Computed values

| formula | space group | system | method | remark | result | expt. |
|---|---|---|---|---|---|---|
| Ga<sub>4</sub>HgAs<sub>4</sub>S | R3m | (11-20) surface, 6.0 Å thick film | r²SCAN | - | γ<sub>surf</sub> 0.63 J m⁻² | - |
| Al<sub>4</sub>Cu<sub>2</sub>Rh | Cmmm | neutral antisite Cu on the Rh sublattice, 42-atom cell, μ<sub>i</sub> = μ<sub>i</sub>(pure element) | mBEEF | doubtful: it includes the strain energy of another functional's geometry | E<sub>form</sub> 2.25 eV | - |
| Al<sub>2</sub>CoTa | P4/mmm | (110) surface, 12.0 Å thick film | HSE | - | net spin moment 0.26 μB per atom | - |
| GaFe<sub>5</sub>V<sub>4</sub> | P4/mmm | (110) surface, 8.0 Å thick film | GGA-PBEsol | - | E<sub>vac</sub> − E<sub>F</sub> 4.70 eV | - |
| GeBi<sub>4</sub>STe<sub>6</sub> | P-3m1 | Se-on-Te substitution (site 3 of 3), 1 out of 18 | SevenNet-0 (machine-learned potential) | doubtful: it includes the strain energy of another functional's geometry | substitution energy E<sub>sub</sub> -0.22 eV | - |
| CdInTlGeSe<sub>4</sub> | I222 | - | HSE | doubtful: the cell and its end members may not have kept one structure | ΔH<sub>mix</sub> relative to Tl<sub>2</sub>CdGeSe<sub>4</sub> (I-42m) and In<sub>2</sub>CdGeSe<sub>4</sub> (I-42m) 1.048 meV/atom | - |
| CuAgYLa | F-43m | (110) surface, 10.2 Å thick film | r²SCAN | - | density of states N(E) averaged over approximately E<sub>F</sub> ± 0.2 eV 0.912 states/eV per atom | - |
| PtMg<sub>2</sub>SrSi | I4mm | (100) surface, 4.4 Å thick film | SCAN+rVV10 | - | E<sub>vac</sub> − E<sub>F</sub> 2.52 eV | - |
| AlZn<sub>2</sub>Pd<sub>6</sub>La<sub>3</sub> | P-3m1 | (10-10) surface, 9.8 Å thick film | r²SCAN | - | density of states N(E) averaged over approximately E<sub>F</sub> ± 0.2 eV 0.576 states/eV per atom | - |
| Ge | P4<sub>2</sub>/mnm | (110) surface, film thickness: 9.2 Å, termination: H | PET-MAD-S 1.6+D3(BJ) (machine-learned potential) | - | excess energy per unit surface area vs. the bulk and free H<sub>2</sub> molecules 0.419 J m⁻² | - |
| TiHf<sub>3</sub>S<sub>4</sub>Se<sub>4</sub> | - | Nb-on-Hf substitution (site 2 of 3) in a sheet, 1 out of 9 | GGA-PBEsol | - | E<sub>vac</sub> − E<sub>F</sub> 5.37 eV | - |
| CaPdCuZn | R3m | - | GGA-PBEsol | - | E<sub>form</sub> -0.37 eV atom⁻¹ | - |
| ordered Ta<sub>0.125</sub>Nb<sub>0.875</sub>N | P-6m2 | - | HSE | - | density of states N(E) averaged over approximately E<sub>F</sub> ± 0.4 eV 0.137 states/eV per atom; ΔH<sub>mix</sub> relative to NbN (P63/mmc) and TaN (P63/mmc) -2.422 meV/atom | - |
| AlGa<sub>7</sub>Te<sub>4</sub>Se<sub>4</sub> | P3m1 | Pb-on-Ga substitution (site 5 of 7), 1 out of 21 | HSE06+D3(BJ) | doubtful | total spin magnetic moment of the cell 1 μB | - |
| SnLa<sub>2</sub>CaN | P2/m | S-on-N substitution, 1 out of 6 | MACE-MPA-0 (machine-learned potential) | - | substitution energy E<sub>sub</sub> -0.46 eV | - |
| InScYN<sub>3</sub> | P2/m | O-on-N substitution (next to 3 In, 1 Sc and 2 Y), 1 out of 12 | r²SCAN+D3(BJ)-ATM | - | substitution energy E<sub>sub</sub> -2.52 eV | - |
| LaRh2P2 | Cmme | Y substituting for La, 1 in 6 | MACE-MPA-0 (machine-learned potential) | - | substitution energy E<sub>sub</sub> 0.30 eV | - |
| Pt<sub>3</sub>TaCa<sub>2</sub>Si<sub>4</sub> | P-4m2 | neutral missing Ta atom, 40-site supercell | DFT-LDA | - | density of states N(E) averaged over approximately E<sub>F</sub> ± 0.4 eV 0.448 states/eV per atom | - |
| CrRuP<sub>2</sub> | Pmc2<sub>1</sub> | - | GGA-PBEsol | - | density of states N(E) averaged over approximately E<sub>F</sub> ± 0.2 eV 0.768 states/eV per atom | - |
| AlPSiS | P3m1 | two-dimensional crystal, layer count 2 | DFT-LDA | - | m<sub>e</sub>* 0.73 m0 | - |
| AlCo<sub>2</sub>Mn | Fm-3m | (110) surface, 9.9 Å thick film | r²SCAN | - | net spin moment 1.29 μB per atom | - |
| ZnAg<sub>2</sub>ScF<sub>7</sub> | Imm2 | Cu-on-Zn substitution, 1 out of 4 | MACE-MPA-0 (machine-learned potential) | - | substitution energy E<sub>sub</sub> 2.49 eV | - |
| NiCo<sub>2</sub>ScC | P4/mmm | neutral antisite C on the Ni sublattice, 30-site supercell | HSE | - | density of states N(E) averaged over approximately E<sub>F</sub> ± 0.4 eV 0.350 states/eV per atom | - |
| La<sub>2</sub>C<sub>2</sub>O | - | film with its surfaces parallel to the (010) planes, thickness: approx. 9 Å, indexing: ordered cell, substitution: N for outermost C | HISS | - | E<sub>vac</sub> − E<sub>F</sub> 1.63 eV | - |
| Cu<sub>2</sub>BeBr<sub>4</sub> | I-42m | (100) surface, 8.4 Å thick film | DFT-LDA | - | calculated band gap E<sub>g</sub> 2.22 eV | - |
| Ga<sub>4</sub>In<sub>4</sub>As<sub>3</sub>Sb<sub>5</sub> | Pmm2 | S-on-As substitution (site 3 of 3), 1 out of 6 | SevenNet-0 (machine-learned potential) | - | substitution energy E<sub>sub</sub> -0.35 eV | - |
| Cr2B | I4/mcm | (101) surface, 11.4 Å film | HSE | - | calculated band gap E<sub>g</sub> 0.00 eV | bulk Cr2B (tetragonal, I4/mcm): band gap = 0 eV (metallic, no gap) |
| Al<sub>5</sub>InN<sub>3</sub>As<sub>3</sub> | Cm | P-on-As substitution (site 2 of 3), 1 out of 9 | AM05 | doubtful: it includes the strain energy of another functional's geometry | substitution energy E<sub>sub</sub> -0.44 eV | - |
| Mo<sub>2</sub>Zr Laves phase | - | Sc-on-Zr substitution, 1 out of 8 | HSE | - | density of states N(E) averaged over approximately E<sub>F</sub> ± 0.4 eV 0.442 states/eV per atom | - |
| mullite-type Al<sub>4</sub>Bi<sub>2</sub>O<sub>9</sub> | - | Se-on-O substitution (site 2 of 4), 1 out of 18 | r²SCAN | - | a-axis length 7.634 Å; b-axis lattice constant 8.483 Å; length of lattice vector c 5.847 Å; mean dopant-site bond length (CN = 2) 2.462 Å; relative change in mean atomic volume 5.694 % | - |
| Pt<sub>2</sub>ScSi | Cmcm | - | GGA-PBEsol | - | elastic Debye temperature θ<sub>D</sub> 342.4 K | - |
| Zn<sub>3</sub>Ni<sub>2</sub>PtZr<sub>3</sub> | P-62m | - | MS-PBEl | - | density of states N(E) averaged over approximately E<sub>F</sub> ± 0.2 eV 0.675 states/eV per atom | - |